[optB88-vdW//rev-vdW-DF2] reaction Ru(Me-amd)2(CO)2(g) + 1/3 O3(g) → Ru(s) + 2 CH3NC(CH3)NCH2(g) + 2 CO(g) + H2O(g), Me-amd: N,N'-dimethylacetamidinate (remark: this method missed its lab check, putting depositions too far uphill): electronic energy change of the reaction, ΔE = 1.80 eV, reaction free energy ΔG(T = 200 °C, p_i = 1 bar for each gas) = -1.15 eV, reaction free energy ΔG(T = 300 °C, p_i = 1 bar for each gas) = -1.70 eV, reaction free energy ΔG(T = 400 °C, p_i = 1 bar for each gas) = -2.25 eV
[RPBE//rev-vdW-DF2] reaction 4 Al(CH3CH(CH2)CH3)3(g) + ZrCpCl3(g) → ZrAl3(s) + AlCl3(g) + 8/3 CH3CH(CH3)CH3(g) + 28/3 CH3C(CH2)CH3(g) + 5/3 CH3CCH(g) + 5/2 H2(g) (remark: this method missed its lab check, putting depositions too far uphill): electronic energy change of the reaction, ΔE = 4.27 eV, reaction free energy ΔG(T = 200 °C, p_i = 1 bar for each gas) = -5.62 eV, reaction free energy ΔG(T = 300 °C, p_i = 1 bar for each gas) = -7.45 eV, reaction free energy ΔG(T = 400 °C, p_i = 1 bar for each gas) = -9.27 eV